Computed values

crystal, symmetry, theory, remark, formation energy referenced to the Pbcn phases of SnO2 and SiO2 [meV/atom]
SnSi3O8, #3, PBE, doubtful: it includes the strain energy of another functional's geometry, 78.75